First-principles data

Q: What does HISS give for Al substituting for Ga together with added F near the amorphous SiO2/amorphous InGaZnO4 interface (structural model 2) (6.4 Å into the a-InGaZnO4 from interface 1) (remark: one site in one model; the glass itself may hold the carrier; includes a wider rearrangement of the stack; an unsure charge correction; its depth differs with its charge; the same calculation in HSE06 missed its lab check)?
A: The thermodynamic charge-state transition energy (+3/+2) measured from the valence band top of amorphous InGaZnO4 is 0.64 eV.